Simulation summary

Crystal  Symmetry  System  Functional  Remark  Result
free-standing cubic (P-43m) ZrO2(111) slab with 5 cation layers  -  with 2 × (O replaced by 2 F) on each face per 45 Å² cell  one-shot HSE06 on r²SCAN+rVV10 orbitals and geometries  not checked against measurements; the film left that phase as it relaxed, and what it became depends on the search  excess energy per surface area (mean of both faces, relative to the crystal and free HF and H2O at 0 K) -0.450 J/m²; energy relative to the bulk monoclinic (P21/c) phase and free HF and H2O at 0 K -0.1 meV per cation
cyclo[C(C(C)(CH3))CHCHC(C)CHCH](ads) + O(ads) → cyclo[C(C(C)(CH3))CHCC(C)CHCH](ads) + OH(ads) on Ru(10-11)  -  -  harmonic transition-state theory on r²SCAN+rVV10//rev-vdW-DF2  the same calculation in rev-vdW-DF2 missed its lab check on barriers  log10 of the forward rate constant in s⁻¹ (200 °C, per site at unit coverages) -3.8; log10 of the forward rate constant in s⁻¹ (300 °C, per site at unit coverages) -0.8; log10 of the forward rate constant in s⁻¹ (400 °C, per site at unit coverages) 1.3; log10 of the backward rate constant in s⁻¹ (300 °C, per site at unit coverages) 4.1
elementary step cyclo[CH(SiH2)CHCHCHCH]* → cyclo[CH(SiH)CHCHCHCH]* + H* over Si-terminated IrSi(011) (lattice parameters b < a < c)  -  -  RPBE//rev-vdW-DF2  -  activation barrier from the adsorbed reactant 0.11 eV
Si36N22C28H54 model of a-SiCN:H at 39 at% H  -  one Cl2 molecule  r²SCAN on r²SCAN+rVV10 geometries  not checked against measurements; the glass is a bond-switching model; for the intact gas, which may also react with the glass; in some cells the gas is partly an ion, which semilocal DFT favours  solution energy at the lowest site (from the free gas, negative if bound, median over 5 cells) -0.04 eV
gaseous CrBr⁺  -  quintet, cation of: chromium monobromide  ωB97X-D3(BJ)  -  zero-point energy 0.023 eV; harmonic wavenumber 376 cm-1
4H-silicon carbide  -  Mn interstitial migration, path: the lowest for long-range travel within one plane, charge +2  HSE06  the supercell may bias an open shell's anisotropy; not checked against measurements  lowest principal value of the saddle's elastic dipole less the ground state's orientation average (positive if it expands the crystal) -5.9 eV; middle principal value of the saddle's elastic dipole less the ground state's orientation average (positive if it expands the crystal) -0.8 eV; highest principal value of the saddle's elastic dipole less the ground state's orientation average (positive if it expands the crystal) 14.7 eV
gas-phase dissociative electron attachment e⁻ + CuH(vtms) → Cu(vtms)⁻ (as loosely held pieces) + H  -  vtms: vinyltrimethylsilane  r²SCAN-D4//ωB97X-D3(BJ)  not checked against measurements  thermochemical threshold energy at 0 K 2.80 eV
gas-phase reaction Cr(acac)3 + H2O → Cr(OH)(acac)2 + Hacac  -  acac: acetylacetonato  ωB97M(2)//PBE0-D3(BJ)  not checked against measurements; the saddle lies below the separated products; the barrier from the reactants' complex may be much higher  activation enthalpy at 298 K (one step, from separated reactants) 95.5 kJ/mol
hydroxylated α-Al2O3(0001) (15.3 bridging OH/nm²)  -  band of the bend of OH bonded to two Al (the highest in wavenumber of 3 such; one mode per cell) at the reacting site after the step O-H* + SiMe3(NMe2) → O-SiMe3* + HNMe2, 1.4 nm² cell  PBEsol  such values missed their lab check in r2SCAN+rVV10; the product may have lower forms  harmonic wavenumber 1081 cm-1
hydroxylated α-cristobalite SiO2(101) with 4.9 single silanols per nm²  -  reaction O-Ta(NMe2)4* + H → O-Ta(NMe2)3* + HNMe2 (ligand's removal by a hydrogen atom; following O-H* + Ta(NMe2)5 → O-Ta(NMe2)4* + HNMe2; the grafted Ta is bonded to one O of the surface), 1.63 nm² cell  transition-state theory on HSE06-D3(BJ)//r²SCAN+rVV10  not checked against measurements; an electron probably moves on adsorption; the surface has already gained unpaired spins  log10 of the rate constant of crossing the barrier in s⁻¹ (from the adsorbed state, 100 °C) 9.5; log10 of the rate constant of crossing the barrier in s⁻¹ (from the adsorbed state, 200 °C) 10.3; log10 of the rate constant of crossing the barrier in s⁻¹ (from the adsorbed state, 300 °C) 10.8; log10 of the rate constant of crossing the barrier in s⁻¹ (from the adsorbed state, 400 °C) 11.2
bare Cu(111)  -  C atom (in C5H5; bonded to H and 2 C, and to Cu of the surface; one of 4 alike) of the adsorbed product of the step RuCp2 → Ru(C5H5)* + C5H5*, coverage 1.14 per nm²  r²SCAN ΔSCF on r²SCAN+rVV10 geometries  not checked against measurements; the product may have lower forms  core-level C 1s binding-energy shift (relative to C bonded to H, 2 C and Ru in gaseous RuCp2, after adding the adsorbate-free surface's work function) -1.11 eV; initial-state part of the C 1s shift (relative to C bonded to H, 2 C and Ru in gaseous RuCp2, after adding the adsorbate-free surface's work function) 1.28 eV; final-state (screening) part of the C 1s shift (relative to C bonded to H, 2 C and Ru in gaseous RuCp2, after adding the adsorbate-free surface's work function) -2.39 eV
amorphous SiOCN with 11% H (modelled as Si40O40N18C10H14)  -  reaction Si-O + H2 → Si-H + H-O of one molecule with one Si-O bond, at one 1.63 Å bond picked as typical, with the attacked Si bonded to 3 O and 1 C, and the leaving O to 2 Si at an angle of 160° to the bond, at the transition state  r²SCAN+rVV10  the glass is a bond-switching model  imaginary wavenumber with the rest of the glass held still 226 cm-1; distance from the attacked Si to the leaving O 1.94 Å; distance from the attacked Si to the molecule's attacking H 1.62 Å; distance from the molecule's attacking H to the transferred H 1.46 Å; distance from the leaving O to the transferred H 1.01 Å
vitreous Si2N2O  -  reaction Si-N + NH3 → Si-NH2 + H-N of one molecule with one Si-N bond, at one 1.72 Å bond picked as typical, with the attacked Si bonded to 4 N, and the leaving N to 3 Si at angles of 118° and 128° to the bond  r²SCAN+rVV10  this method missed its lab check on reaction energies; a learned potential made the glass; other bonds change too; the attacked bond doesn't fully break  reaction energy (from the free gas and the empty glass, negative if favourable) 1.34 eV
single Al adatom on the Mo(110) surface  -  -  PBEsol  the same calculation in r2SCAN+rVV10 missed its lab check on barriers  hopping diffusion barrier in the easiest direction 0.465 eV
polar o-HfO2 with 6.25% of the cations replaced by Y and 1.56% of the O sites left vacant as compensation  -  (001) film at 0% biaxial strain, one quasi-random Hf30Y2O63 cell, single domain, axis 1 the long one and 3 along the polarization as counted from fluorite  r²SCAN+rVV10  not checked against measurements  elastic constant C44 92 GPa; elastic constant C55 87 GPa; elastic constant C66 125 GPa
interface-adjacent O vacancy in the SiO2/4H-SiC(1-100) heterostructure  -  0.3 Å into the amorphous SiO2 from interface 2, at a site bonded to 2 Si  HSE06  one site in one model; shallow levels aren't counted  stable charge with the Fermi level at the VBM of 4H-SiC 2 e; stable charge with the Fermi level at the CBM of 4H-SiC 0.00 e
m-phase Hf0.5Zr0.5O2 (P21/c), Ge dopant at 6.25% of cation sites, non-charge-compensated O vacancies at 3.12% of O sites  -  stress-free, one quasi-random Hf15Zr15Ge2O62 cell  LDA  not checked against measurements  shortest edge of the pseudocubic cell 5.072 Å; middle edge of the pseudocubic cell 5.144 Å; longest edge of the pseudocubic cell 5.249 Å
the reaction Sc(Me-amd)* → Sc* + Me-amd* on Al/Sc-terminated Al3Sc(111)  -  Me-amd: N,N'-dimethylacetamidinate  optB88-vdW//rev-vdW-DF2  the same calculation in rev-vdW-DF2 missed its lab check  activation barrier from the adsorbed reactant 1.75 eV
isolated neutral As–Au atom pair  -  lowest electronic state found, spin-unrestricted  scalar-relativistic r²SCAN  -  net number of unpaired spins (0.35 Å apart) 2; net number of unpaired spins (0.4 Å apart) 0.00; net number of unpaired spins (0.45 Å apart) 0.00; net number of unpaired spins (0.5 Å apart) 0.00; net number of unpaired spins (0.6 Å apart) 0.00; net number of unpaired spins (0.7 Å apart) 0.00
clean Si(001)-2×1  -  reaction Si2H6(g) → Si2H5* + H* (dissociative adsorption; Si2H5 goes to the Si atom and H to the As atom) at the two atoms of one dimer (bare Si and bare As), 2.36 nm² cell  transition-state theory on r²SCAN+rVV10  this method missed its lab check on barriers; a lower path may exist  log10 of the rate of crossing the barrier in s⁻¹ (from the gas at 1 Torr, per free site, 400 °C) -1.5; log10 of the rate of crossing the barrier in s⁻¹ (from the gas at 1 Torr, per free site, 600 °C) -0.7; log10 of the rate of crossing the barrier in s⁻¹ (from the gas at 1 Torr, per free site, 800 °C) -0.1; log10 of the rate of crossing the barrier in s⁻¹ (from the gas at 1 Torr, per free site, 1000 °C) 0.4; log10 of the rate constant of crossing the barrier in s⁻¹ (from the adsorbed state, 400 °C) 4.6; log10 of the rate constant of crossing the barrier in s⁻¹ (from the adsorbed state, 600 °C) 6.4
amorphous HfO2 with 6.7 OH per nm²  -  tricarbonyl(trimethylenemethane)ruthenium adsorbed on a full inhibitor layer of acetylacetone (enol) (bound by Hacac + OH* → C5H7O2* + H2O; 3.3 per nm²), 1.19 nm² cell  transition-state theory on r²SCAN+rVV10  not checked against measurements; one patch of a glass that a learned potential made; with estimated vibrations  log10 of the rate constant of molecular desorption in s⁻¹ (150 °C) 12.4
free-standing (11-20) film of 8 cation layers cut from hexagonal (P-3m1) La2O3  -  indexed on a 3.9 × 3.9 × 6.1 Å cell, bare  HSE06 on r²SCAN+rVV10 geometries  not checked against measurements; the k-mesh can miss a band edge  electron affinity (from the bulk band edge, mean of both faces) -0.41 eV
H interstitial in amorphous In-Zn-O (In:Zn = 5:1)  -  174-atom sample no. 7, Fermi level at the conduction band minimum, against ½H2  DD-PBE0  a learned potential made the glass; not checked against measurements  formation energy at the most stable site (charge +1) -1.32 eV; formation energy at the most stable site (charge -1, counting only the hydride at -1) 0.70 eV; formation energy at the most stable site (charge -1, as a hydroxyl beside two trapped electrons) 0.51 eV
zirconium monosilicide (ZrSi)  #63  0.2 at.% excess Si  RPBE + dilute-defect thermodynamics  the same calculation in r2SCAN missed its lab check on diffusion in compounds  effective activation energy at 300 °C of diffusion by the Si vacancy, formation plus migration (along c) 4.25 eV; effective activation energy at 300 °C of diffusion by the Zr antisite-vacancy pair, formation plus migration (along c) 12.14 eV; effective activation energy at 300 °C of diffusion by the divacancy, formation plus migration (along c) 5.54 eV; effective activation energy at 300 °C of diffusion by the Si interstitial, formation plus migration (along c) 4.75 eV